formula & space group & case & method & calculated electronic band gap [eV] & experimental value \\
\hline
YSc4AlN6 & P4mm & +1% biaxial strain in the (001) plane & vdW-DF-C09 & 0.00 & - \\
Pb2KPCl2 & P-6m2 & at 8 gigapascals & r²SCAN & 0.00 & - \\
CuPt-ordered GaInAs2 & R3m & - & HSE & 0.51 & Ga0.5In0.5As (alloy): band gap 0.8 eV (polycrystal, 100 K, direct, n = 5e16 to 2.5e18 cm-3, photoconductivity) \\
CSi3O8 & P3m1 & - & GGA-PBEsol & 5.06 & - \\